Computed values

MgP₂ (#96)
functional: r2SCAN + spin-orbit coupling
Seebeck coefficient S of the undoped material at 900 K: -466 μV/K

ordered In₂Se₀.₅S₂.₅ (#59)
functional: r2SCAN + spin-orbit coupling
remark: The undoped crystal's own electrons and holes change the coefficient by 10 μV/K or more up to 10¹⁹ per cm³ at 900 K, and the second set's often at heavier doping and lower temperature too. Those values hang on the gap, and on giving electrons and holes the same relaxation time. r2SCAN usually makes a gap too narrow. HSE06 gives these bands a gap of 1.27 eV
Sa (undoped, 600 K): -679 μV/K
Sa (undoped, 900 K): -466 μV/K
intrinsic Sbb(600 K): -392 μV/K
intrinsic Sbb(900 K): -298 μV/K
thermoelectric power of the undoped crystal parallel to the c axis at 600 K: -587 μV/K
thermoelectric power of the undoped crystal parallel to the c axis at 900 K: -377 μV/K

Cu₃Ag₃P₂S₈ (#1)
functional: r2SCAN + spin-orbit coupling
Seebeck coefficient S of the undoped material at 900 K: -506 μV/K

Mo2SeS3 (P-6m2)
functional: r2SCAN + spin-orbit coupling
remark: The undoped crystal's own electrons and holes change the coefficient by 10 μV/K or more up to 10¹⁹ per cm³ at 900 K, and the second set's often at heavier doping and lower temperature too. Those values hang on the gap, and on giving electrons and holes the same relaxation time. r2SCAN usually makes a gap too narrow
Sa (undoped, 600 K): -235 μV/K
Sa (undoped, 900 K): -163 μV/K